the reaction CH2NH* → CH2* + NH* on Si-terminated NbSi2(10-12) by harmonic transition-state theory on r²SCAN+rVV10//rev-vdW-DF2 (remark: the same calculation in rev-vdW-DF2 missed its lab check on barriers; the surface itself rearranges) → log10 k_fwd (s⁻¹) at 200 °C 3.4, log10 k_fwd (s⁻¹) at 300 °C 5.2, log10 k_fwd (s⁻¹) at 400 °C 6.4, log10 of the reverse rate constant in s⁻¹ at 300 °C, per site at unit coverages -6.0, log10 of the probability of reaction per surface impingement from the gas at 300 °C 0.0
the reaction cyclo[CH2CH2CH2CH2CH2]* → cyclo[CH2CH2CH2CH2CH]* + H* on Co/Si-terminated CoSi(100) by harmonic transition-state theory on RPBE//rev-vdW-DF2 (remark: the reactant is unbound in this method, so this means little) → log10 k_fwd (s⁻¹) at 200 °C 3.9, log10 k_fwd (s⁻¹) at 300 °C 5.4, log10 k_fwd (s⁻¹) at 400 °C 6.4
reaction SiH4* → SiH3* + H* on Ni-terminated δ-Ni2Si(100) (axes b < a < c) precovered with 1.9 (EtCp) per nm², 1.57 nm² surface supercell by harmonic transition-state theory on RPBE//rev-vdW-DF2 (remark: it may split as it lands) → log10 k_fwd (s⁻¹) at 200 °C 8.8, log10 k_fwd (s⁻¹) at 300 °C 9.6, log10 k_fwd (s⁻¹) at 400 °C 10.2
reaction AlH3(N(CH3)3)* → AlH3* + N(CH3)3* on Al-terminated RuAl(100) precovered with 14.9 Al per nm², 1.07 nm² surface supercell by harmonic transition-state theory on rev-vdW-DF2 (remark: this method missed its lab check on clean surfaces' barriers; a bond is so stretched that an adsorbate may be little more than its pieces; an adsorbed state may be short-lived; the barrier may be far too high, as the path may not begin at the reactant's lowest pose; the layer is metastable; only an estimate, as no saddle converged; may be too fast, as any rise to the separated fragments isn't counted) → log10 k_fwd (s⁻¹) at 200 °C 7.5, log10 k_fwd (s⁻¹) at 300 °C 8.6, log10 k_fwd (s⁻¹) at 400 °C 9.4
surface reaction CHCHCHCH(CH)O* + O* ⟶ CHCHCHCH(C)O* + OH* on the Mo(111) slab by harmonic transition-state theory on rev-vdW-DF2 (remark: this method missed its lab check on barriers) → log10 of the forward reaction rate per site in s⁻¹ at unit coverages and 200 °C 3.1, log10 of the forward reaction rate per site in s⁻¹ at unit coverages and 300 °C 4.9, log10 of the forward reaction rate per site in s⁻¹ at unit coverages and 400 °C 6.1, log10 of the reverse rate constant in s⁻¹ at 300 °C, per site at unit coverages 4.5
the reaction CH3OH* → CH3* + OH* on Rh(111) precovered with 1.9 acac per nm², 1.57 nm² cell, acac: acetylacetonate by harmonic transition-state theory on optB88-vdW//rev-vdW-DF2 (remark: the same calculation in rev-vdW-DF2 missed its lab check on clean surfaces' barriers) → log10 k_fwd (s⁻¹) at 200 °C -5.6, log10 k_fwd (s⁻¹) at 300 °C -2.3, log10 k_fwd (s⁻¹) at 400 °C 0.0, log10 of the reverse rate constant in s⁻¹ at 300 °C, per site at unit coverages -3.3, log10(sr) at 300 °C, with sr the reactive sticking coefficient without blocking by the layer -10.6
bond scission of adsorbed CH2CH that gives C2H2* and H* on ruthenium (10-11) by harmonic transition-state theory on RPBE//rev-vdW-DF2 → log10 k_fwd (s⁻¹) at 200 °C 11.9, log10 k_fwd (s⁻¹) at 300 °C 12.1, log10 k_fwd (s⁻¹) at 400 °C 12.3, log10 of the reverse rate constant in s⁻¹ at 300 °C, per site at unit coverages 6.5
SiClOCH3* → SiOCH3* + Cl* on the Si-terminated TaSi2(10-12) surface by harmonic transition-state theory on RPBE//rev-vdW-DF2 → log10 k_fwd (s⁻¹) at 200 °C 12.0, log10 k_fwd (s⁻¹) at 300 °C 12.2, log10 k_fwd (s⁻¹) at 400 °C 12.4, log10 of the reverse rate constant in s⁻¹ at 300 °C, per site at unit coverages 7.2
the reaction Mo(cyclo[CCHCHCHCHCH])* → Mo* + cyclo[CCHCHCHCHCH]* on Si-terminated hexagonal MoSi2(10-11) by harmonic transition-state theory on r²SCAN+rVV10//rev-vdW-DF2 (remark: the same calculation in rev-vdW-DF2 missed its lab check on barriers; the saddle has no imaginary mode on a rigid slab) → log10 k_fwd (s⁻¹) at 200 °C -7.0, log10 k_fwd (s⁻¹) at 300 °C -3.3, log10 k_fwd (s⁻¹) at 400 °C -0.7, log10 of the reverse rate constant in s⁻¹ at 300 °C, per site at unit coverages 9.8
the reaction HCl* + O* → OH* + Cl* on Si-terminated Mo5Si3(110) by harmonic transition-state theory on rev-vdW-DF2 (remark: this method missed its lab check on barriers) → log10 of the forward reaction rate per site in s⁻¹ at unit coverages and 200 °C 11.0, log10 of the forward reaction rate per site in s⁻¹ at unit coverages and 300 °C 11.1, log10 of the forward reaction rate per site in s⁻¹ at unit coverages and 400 °C 11.2, log10 of the reverse rate constant in s⁻¹ at 300 °C, per site at unit coverages 3.2
the reaction CHNH* → CNH* + H* on Al-terminated Al3Ta(110) by harmonic transition-state theory on r²SCAN+rVV10//rev-vdW-DF2 (remark: the same calculation in rev-vdW-DF2 missed its lab check on barriers) → log10 k_fwd (s⁻¹) at 200 °C -2.2, log10 k_fwd (s⁻¹) at 300 °C 0.4, log10 k_fwd (s⁻¹) at 400 °C 2.4, log10 of the reverse rate constant in s⁻¹ at 300 °C, per site at unit coverages 8.3
SiICH2CHCH2* → SiCH2CHCH2* + I* on the Si-terminated CoSi2(111) surface by harmonic transition-state theory on rev-vdW-DF2 (remark: this method missed its lab check on barriers) → log10 k_fwd (s⁻¹) at 200 °C 8.8, log10 k_fwd (s⁻¹) at 300 °C 9.6, log10 k_fwd (s⁻¹) at 400 °C 10.2, log10 of the reverse rate constant in s⁻¹ at 300 °C, per site at unit coverages 6.3
SiCl2I* dissociation to SiClI* + Cl* over Si-terminated HfSi(210) (lattice constants b < c < a) by harmonic transition-state theory on optB88-vdW//rev-vdW-DF2 (remark: the same calculation in rev-vdW-DF2 missed its lab check on barriers) → log10 k_fwd (s⁻¹) at 200 °C 11.9, log10 k_fwd (s⁻¹) at 300 °C 12.0, log10 k_fwd (s⁻¹) at 400 °C 12.2, log10 of the reverse rate constant in s⁻¹ at 300 °C, per site at unit coverages 8.2
H2* + Cl* → HCl* + H* on an Si-terminated Mo3Si(110) slab by harmonic transition-state theory on rev-vdW-DF2 (remark: this method missed its lab check on barriers) → log10 of the forward reaction rate per site in s⁻¹ at unit coverages and 200 °C 2.7, log10 of the forward reaction rate per site in s⁻¹ at unit coverages and 300 °C 4.7, log10 of the forward reaction rate per site in s⁻¹ at unit coverages and 400 °C 6.1, log10 of the reverse rate constant in s⁻¹ at 300 °C, per site at unit coverages 13.1
reaction Ir(hfac)(CO)2* → Ir(CF3C(O)CC(CF3)O)(CO)2* + H* on Ir(111), hfac: hexafluoroacetylacetonate by harmonic transition-state theory on r²SCAN+rVV10//rev-vdW-DF2 (remark: the same calculation in rev-vdW-DF2 missed its lab check on barriers) → log10 k_fwd (s⁻¹) at 200 °C 3.7, log10 k_fwd (s⁻¹) at 300 °C 5.4, log10 k_fwd (s⁻¹) at 400 °C 6.7, log10 of the reverse rate constant in s⁻¹ at 300 °C, per site at unit coverages 2.8, log10 of the probability of reaction per surface impingement from the gas at 300 °C 0.0
the reaction CH2CC* → CHCC* + H* on Si-terminated IrSi(011) (axes b < a < c) by harmonic transition-state theory on RPBE//rev-vdW-DF2 → log10 k_fwd (s⁻¹) at 200 °C -1.6, log10 k_fwd (s⁻¹) at 300 °C 1.0, log10 k_fwd (s⁻¹) at 400 °C 2.8, log10 of the reverse rate constant in s⁻¹ at 300 °C, per site at unit coverages 7.2
Ti(NH3)I4* → Ti(NH2)I4* + H* on N/Ti-terminated TiN(100) by harmonic transition-state theory on r²SCAN+rVV10//rev-vdW-DF2 (remark: the same calculation in rev-vdW-DF2 missed its lab check on barriers) → log10 k_fwd (s⁻¹) at 200 °C -5.0, log10 k_fwd (s⁻¹) at 300 °C -2.1, log10 k_fwd (s⁻¹) at 400 °C 0.0, log10 of the reverse rate constant in s⁻¹ at 300 °C, per site at unit coverages 4.1
reaction SiN(CH3)2* → N(CH3)2* + Si* on Ru/Si-terminated CsCl-type RuSi(110) by harmonic transition-state theory on optB88-vdW//rev-vdW-DF2 (remark: the same calculation in rev-vdW-DF2 missed its lab check on barriers) → log10 k_fwd (s⁻¹) at 200 °C 0.7, log10 k_fwd (s⁻¹) at 300 °C 2.7, log10 k_fwd (s⁻¹) at 400 °C 4.1, log10 of the reverse rate constant in s⁻¹ at 300 °C, per site at unit coverages 12.2
surface reaction NH3* + O* ⟶ NH2* + OH* on the Al/Ir-terminated IrAl(110) slab by harmonic transition-state theory on rev-vdW-DF2 (remark: this method missed its lab check on barriers; the saddle has no imaginary mode on a rigid slab) → log10 of the forward reaction rate per site in s⁻¹ at unit coverages and 200 °C 3.1, log10 of the forward reaction rate per site in s⁻¹ at unit coverages and 300 °C 4.7, log10 of the forward reaction rate per site in s⁻¹ at unit coverages and 400 °C 5.7, log10 of the reverse rate constant in s⁻¹ at 300 °C, per site at unit coverages 6.9
bond scission of adsorbed SiHCl that gives SiCl* and H* on cobalt (0001) by harmonic transition-state theory on RPBE//rev-vdW-DF2 (remark: the path may rise further; only an estimate, as no saddle converged; further bonds break past the saddle) → log10 k_fwd (s⁻¹) at 200 °C 8.8, log10 k_fwd (s⁻¹) at 300 °C 9.6, log10 k_fwd (s⁻¹) at 400 °C 10.1, log10 of the reverse rate constant in s⁻¹ at 300 °C, per site at unit coverages 3.8
bond scission of adsorbed WO2(C2H5)Cl that gives WO2(C2H4)Cl* and H* on tungsten (110) by harmonic transition-state theory on RPBE//rev-vdW-DF2 → log10 k_fwd (s⁻¹) at 200 °C -2.5, log10 k_fwd (s⁻¹) at 300 °C 0.1, log10 k_fwd (s⁻¹) at 400 °C 1.9, log10 of the reverse rate constant in s⁻¹ at 300 °C, per site at unit coverages -1.6
surface reaction CH3C(O)N* + O* ⟶ CH2C(O)N* + OH* on the Cu(111) slab by harmonic transition-state theory on r²SCAN+rVV10//rev-vdW-DF2 (remark: the same calculation in rev-vdW-DF2 missed its lab check on barriers) → log10 of the forward reaction rate per site in s⁻¹ at unit coverages and 200 °C 1.0, log10 of the forward reaction rate per site in s⁻¹ at unit coverages and 300 °C 2.9, log10 of the forward reaction rate per site in s⁻¹ at unit coverages and 400 °C 4.3, log10 of the reverse rate constant in s⁻¹ at 300 °C, per site at unit coverages 8.3
dissociation of Ta(NH3)I5* into Ta(NH3)I4* and I* on N-terminated ε-TaN(10-11) by harmonic transition-state theory on r²SCAN+rVV10//rev-vdW-DF2 (remark: the same calculation in rev-vdW-DF2 missed its lab check on barriers) → log10 k_fwd (s⁻¹) at 200 °C 12.0, log10 k_fwd (s⁻¹) at 300 °C 12.0, log10 k_fwd (s⁻¹) at 400 °C 12.1, log10 of the reverse rate constant in s⁻¹ at 300 °C, per site at unit coverages -17.2
the reaction HCl* + O* → OH* + Cl* on Al-terminated θ-CuAl2(001) by harmonic transition-state theory on rev-vdW-DF2 (remark: this method missed its lab check on barriers; no saddle, as the path falls straight to the products) → log10 of the forward reaction rate per site in s⁻¹ at unit coverages and 200 °C 12.7, log10 of the forward reaction rate per site in s⁻¹ at unit coverages and 300 °C 12.6, log10 of the forward reaction rate per site in s⁻¹ at unit coverages and 400 °C 12.5